Computed values

| Formula | Symmetry | Functional | Minimum Si–Si interatomic distance [Å] | Nearest-neighbour Li–Si distance [Å] | Nearest-neighbour Gd–Si distance [Å] |
|---|---|---|---|---|---|
| LiGdSi2 | Pnma | r²SCAN | 2.36 | 2.55 | 3.00 |